Simulation summary

AlGeSe [#166] by r²SCAN+rVV10 => electron occupation of the 3p subshell per aluminum atom 1.6, electron occupation of the 4s subshell per germanium atom 1.2, occupied Ge 4s band centre relative to the VBM -8.99 eV, electron occupation of the 4p subshell per germanium atom 2.9, occupied Ge 4p band centre relative to the VBM -3.22 eV, electron occupation of the 4p subshell per selenium atom 4.6
Bi2O3 [R-3c] by DFT-HSE06 => computed band-gap energy 3.3 eV [experiment: Bi2O3 (α, monoclinic, P21/c): band gap = 2.85 eV]
Sc2Mg2Ag2AuTl [#115] by DFT-r2SCAN => unscreened Drude ħω_p 4.61 eV, minimum Drude plasma frequency over polarization directions 4.38 eV, lowest plasmon energy 11.25 eV, negative of the ratio of the real to the imaginary part of the permittivity at 633 nm 0.35, solar absorptance αs (opaque) 40 %, visible light transmission (VLT) through a 10 nm film 40 %
ZnZrNb2O8 [P2] by DFT-r2SCAN => Bader volume averaged over Zn sites 9.1 Å3, Bader volume averaged over Zr sites 10.1 Å3, Bader volume averaged over Nb sites 9.1 Å3, Bader volume averaged over O sites 12.8 Å3
Ba2Ag3Al5 [#72] by DFT-r2SCAN => 11 component of the elastic stiffness tensor in Voigt notation 77.2 GPa, 12 component of the elastic stiffness tensor in Voigt notation 46.7 GPa, 13 component of the elastic stiffness tensor in Voigt notation 43.3 GPa, 22 component of the elastic stiffness tensor in Voigt notation 82.5 GPa, 23 component of the elastic stiffness tensor in Voigt notation 45.1 GPa, 33 component of the elastic stiffness tensor in Voigt notation 74.7 GPa
CsPO3 (caesium metaphosphate) [#14] by DFT-r2SCAN => distance to the convex hull 0.0 meV atom⁻¹, crystal binding energy relative to isolated atoms 4.97 eV per atom, density 3.77 g/cm³
Fe3CoSi4 [#146] by DFT-r2SCAN => formation enthalpy -0.3 eV per atom
Ta8Tc [#139] by DFT-r2SCAN => interband contribution to ε2 at 0.5 eV 110, interband contribution to ε2 at 0.75 eV 45, interband contribution to ε2 at 1 eV 21, interband contribution to ε2 at 1.25 eV 13, interband contribution to ε2 at 1.5 eV 12, interband contribution to ε2 at 2 eV 16